Simulation summary

ωB97X-D3(BJ) gives the product adduct in the gas-phase ligand-exchange reaction of NbI5 with AlH(CH3)2 to give NbHI4 and Al(CH3)2I (singlet) a Nb-I distance (bond that the reaction breaks) of 2.81 Å, a Nb-I Mayer bond order (bond that the reaction breaks) of 0.81, a Al-H distance (bond that the reaction breaks) of 2.82 Å, a Al-H Mayer bond order (bond that the reaction breaks) of 0.00, a Nb-H distance (bond that the reaction forms) of 1.69 Å and a Nb-H Mayer bond order (bond that the reaction forms) of 0.86.

ωB97X-D3(BJ) gives the transition state for gas-phase ligand exchange between NbI5 and SiH2Cl2 to give NbClI4 and SiH2ClI (singlet path) a Nb-I distance (breaking bond) of 2.81 Å, a Nb-I Mayer bond order (breaking bond) of 0.81, a Si-Cl distance (breaking bond) of 2.27 Å, a Si-Cl Mayer bond order (breaking bond) of 0.72, a Nb-Cl distance (forming bond) of 2.62 Å and a Nb-Cl Mayer bond order (forming bond) of 0.56.

ωB97X-D3(BJ) predicts that the gas-phase ligand exchange NbI5 + SiH3N(CH3)2 → Nb(N(CH3)2)I4 + SiH3I has a Nb-I distance (reacting bond in the first reactant) of 2.60 Å, a Nb-I Mayer bond order (reacting bond in the first reactant) of 1.27, a Hirshfeld charge on the Nb in the first reactant of 0.46 e, a Si-N distance (reacting bond in the second reactant) of 1.72 Å, a Si-N Mayer bond order (reacting bond in the second reactant) of 1.11 and a Hirshfeld charge on the Si in the second reactant of 0.34 e.

ωB97X-D3(BJ) predicts that the gas-phase TS for protolytic formation of Nb(NH2NH)I4 from NbI5 and N2H4 with release of HI (singlet path, step 2 of 2) has a Nb-I distance (bond that the reaction breaks) of 4.73 Å, a Nb-I Mayer bond order (bond that the reaction breaks) of 0.04, a H-N distance (bond that the reaction breaks) of 1.55 Å, a H-N Mayer bond order (bond that the reaction breaks) of 0.15, a Nb-N distance (bond that the reaction forms) of 2.04 Å and a Nb-N Mayer bond order (bond that the reaction forms) of 1.39.

ωB97X-D3(BJ) predicts that the gas-phase protolysis NbF5 + HI → NbF4I + HF has a Nb-I distance (new bond in the first product) of 2.59 Å, a Nb-I Mayer bond order (new bond in the first product) of 1.23, a Hirshfeld charge on the Nb in the first product of 0.98 e, a H-F distance (new bond in the second product) of 0.93 Å and a H-F Mayer bond order (new bond in the second product) of 0.97.

ωB97X-D3(BJ) gives the gas-phase ligand exchange NbI5 + AlH(CH3)2 → NbHI4 + Al(CH3)2I a Nb-I distance (reacting bond in the first reactant) of 2.60 Å, a Nb-I Mayer bond order (reacting bond in the first reactant) of 1.27, a Hirshfeld charge on the Nb in the first reactant of 0.46 e, a Al-H distance (reacting bond in the second reactant) of 1.59 Å, a Al-H Mayer bond order (reacting bond in the second reactant) of 0.94 and a Hirshfeld charge on the Al in the second reactant of 0.55 e.